Computed values

thermal ALD of IrAl on Al/Ir-terminated IrAl(110) from Ir(C2H4)2Cp, then AlI3, then H2 (doses: 10 Pa for 2 s then 100 Pa for 10 s then 100 Pa for 10 s, with 5 s purges) was studied in a mean-field microkinetic model on rev-vdW-DF2 (worse than guessing on published processes) (remark: this model missed its lab check; the model has no sink for the precursor's carbon, so any that stays limits growth; no sign that the precursor is stable; the precursor may go on decomposing, so the real window may end far lower; the film may be impure; by-products leave only because the model's crowding weakens their binding), where its atomic layer deposition window, upper temperature (scanned 50–400 °C) equals 350 °C. A Ba-for-B substitution in hexagonal BN was studied in r²SCAN+rVV10 with HSE06 band edges (remark: this method missed its lab check), where its highest stable charge state equals 1 e and its q_min (lowest stable charge state) equals -1 e.